Task: estimate the r²SCAN+rVV10 with HSE06 band edges result for a barium-site vacancy in ZnCaBaP2 (space group Cmc21) (in the growth that favours it most) (remark: further charges may be stable).
Answer: formation energy (E_F = E_g/2) 1.59 eV

Q: What does r²SCAN with HSE06 band edges give for a terbium-site vacancy in Tb3ONSe2 (space group C2/m) (site 4i at 0.19 0 0.68)?
A: The number of unpaired spins in the +3 charge state (4f electrons not counted) is 0.00, the number of unpaired spins in the +2 charge state (4f electrons not counted) is 1, the number of unpaired spins in the +1 charge state (4f electrons not counted) is 0.00, the number of unpaired spins in the -1 charge state (4f electrons not counted) is 0.00, the number of unpaired spins in the -2 charge state (4f electrons not counted) is 1 and the number of unpaired spins in the -3 charge state (4f electrons not counted) is 0.00.

Q: What does HSE06 hybrid DFT give for a zinc-site vacancy paired with a silicon dopant on a gallium site in ZnGaInO4 (space group P2/m) (an ordered alloy)?
A: The binding energy E_b (E_F at midgap, > 0 is attractive) is 0.92 eV and the binding energy E_b (E_F at the CBM, > 0 is attractive) is 0.92 eV.

Task: estimate the r2SCAN meta-GGA result for Cu6Sr2P5 (space group I4/mmm).
Answer: P–P nearest-neighbor distance 2.33 Å, Cu–P nearest-neighbor distance 2.41 Å and Sr–P nearest-neighbor distance 3.10 Å